First-principles data

* HfRe$_2$Si (space group Fm-3m): r2SCAN, from the optical spectrum Drude plasma frequency 6.10 eV
* ScZnGe (space group Pnma), wavelength: 633, thickness: 10: PBE, from the optical spectrum Drude plasma frequency 3.08 eV
* IrPd$_6$Pt$_9$P$_2$ (space group C2/m): r2SCAN, from the optical spectrum Drude plasma frequency 2.78 eV
* KRh$_2$As$_2$ (space group I4/mmm): r2SCAN, from the optical spectrum Drude plasma frequency 3.39 eV
* Mg$_2$RhAl (space group F-43m): r2SCAN, from the optical spectrum Drude plasma frequency 6.69 eV
* Pd2GaAl2 (space group P-3m1), wavelength: 633, thickness: 10: PBEsol, from the optical spectrum Drude plasma frequency 5.91 eV
* Rh3S8 (space group R-3): r2SCAN, from the optical spectrum Drude plasma frequency 2.14 eV
* SrCa$_2$Tl$_3$ (space group P4/mmm): r2SCAN, from the optical spectrum Drude plasma frequency 6.03 eV
* Mg$_2$Ga (space group Pnma): r2SCAN, from the optical spectrum Drude plasma frequency 6.27 eV
* SrPb$_2$Sn (space group P4/mmm): r2SCAN, from the optical spectrum Drude plasma frequency 4.28 eV
* Ca$_2$Cu$_2$Br (space group P6$_3$/mmc), wavelength: 633, thickness: 10: r2SCAN+rVV10, from the optical spectrum Drude plasma frequency 4.17 eV
* TiPtZn$_2$ (space group Fm-3m): r2SCAN+rVV10, from the optical spectrum Drude plasma frequency 2.76 eV
* ZrSb$_2$ (space group P4/nmm), wavelength: 633, thickness: 10: PBEsol, from the optical spectrum Drude plasma frequency 4.06 eV
* Mg$_3$Pt$_3$SnSb$_2$ (space group Imm2): r2SCAN, from the optical spectrum Drude plasma frequency 5.71 eV
* Cs$_2$Cu$_3$Se$_3$ (space group Cm): r2SCAN+rVV10, from the optical spectrum Drude plasma frequency 1.69 eV
* PdHg (space group Pm-3m): r2SCAN, from the optical spectrum Drude plasma frequency 7.14 eV